r2SCAN+rVV10 gives C<sub>4</sub>H<sub>4</sub>CuIN<sub>2</sub>S [P-1, no. 2] a formation energy per atom of -0.1 eV/atom.
r2SCAN+rVV10 predicts that Ba<sub>4</sub>OCl<sub>6</sub> [P6<sub>3</sub>mc, no. 186] has an electric field gradient (EFG) V<sub>zz</sub> at oxygen nuclei of 0.82 ×10²¹ V/m², an O quadrupolar asymmetry parameter η<sub>Q</sub> of 0.00, a magnitude of the O quadrupole coupling constant of 0.507 MHz and a highest O NQR frequency of 0.152 MHz.